Calculated properties

La2Ti2O5Se2 in C2/m, electrons by r²SCAN + spin-orbit coupling (remark: The undoped crystal's own electrons and holes change the coefficient by 10 μV/K or more up to 10¹⁹ per cm³ at 900 K, and the second set's often at heavier doping and lower temperature too. Those values hang on the gap, and on giving electrons and holes the same relaxation time. r2SCAN usually makes a gap too narrow. HSE06 gives these bands a gap of 1.50 eV) -> Seebeck coefficient (1e+21 cm⁻³ doping, 300 K) -52 μV/K
Bi2Ge2Se5 in P-3m1, positive charge carriers (holes) by r²SCAN + spin-orbit coupling (remark: The undoped crystal's own electrons and holes change the coefficient by 10 μV/K or more up to 10¹⁹ per cm³ at 600 K and up to 10²⁰ at 900 K, and the second set's often at heavier doping and lower temperature too. Those values hang on the gap, and on giving electrons and holes the same relaxation time. r2SCAN usually makes a gap too narrow. HSE06 gives these bands a gap of 0.39 eV) -> (S²σ/τ)_max at T = 300 K subject to abs(S) ≥ 100 μV/K 24 ×10¹⁰ W/(m K² s)
LaIr4Ge6 in I-42m, 193Ir Mössbauer spectrum by r²SCAN -> nuclear quadrupole splitting of Ir 1.53 mm/s, Vzz at the Ir nucleus 9.52 ×10²¹ V/m², EFG asymmetry parameter η at the Ir site 0.49
SbB3O6 in C2, temperature: 300 K by r²SCAN -> lattice component of thermal conductivity (κl) 6.4 W/(m K), κ_lat without phonon-isotope scattering 6.5 W/(m K), lattice thermal conductivity κL for 100 nm grains 4.6 W/(m K), phonon thermal diffusivity Dph 3.1 mm²/s, Cv-weighted anharmonic phonon linewidth as % of frequency 1.8
InSbO4 in P2_1/c, In self-interstitial (In_i), at the chemical potential limit most favorable to the defect by r²SCAN with HSE06 band edges (remark: further charges may be stable) -> formation energy (charge +1, Fermi level at VBM) 1.08 eV
CaAg2F6 in P-1 by r²SCAN+rVV10 -> maximum spin moment within an atomic sphere 0.55 μ_B
AgHg2AlS4 in I-42m by GW (G0W0@r²SCAN) -> calculated energy band gap 1.8 eV
Ca8Pt2Bi in C2/m by r²SCAN -> Vzz at the Pt nucleus -7.65 ×10²¹ V/m², EFG asymmetry parameter η at the Pt site 0.69
Nb6VFe in I4/mmm by r²SCAN -> Weiss temperature 71 K
Hf3Mn2Fe7 in R-3m by r²SCAN + spin-orbit coupling -> orbital magnetic moment of manganese with spins along the a axis -0.003 μ_B
Ba3Au4In4 in I-43m by r²SCAN -> modulus of the gold nuclear quadrupole coupling e²Qq/h 119 MHz, highest Au NQR frequency 59.4 MHz
MoMn3N in Pm-3m by r²SCAN -> Weiss temperature 56 K